Calculated properties

Calculations on a recoiling Si atom in Si2N2O (sinoite structure, axes c < b < a, bonded to 3 N and 1 O, 200-atom cell at 0 K, kicked about 3° off [100], 59° from pointing at a bonded neighbour, on a line that passes 1.5 Å from the N atom 0.9 Å ahead, one trajectory after a recoil of 51.4 eV) with DFT (r2SCAN) (remark: not checked against measurements; run without spin, though a magnetic state lies lower) yield an energy stored in the relaxed damage of 19.50 eV.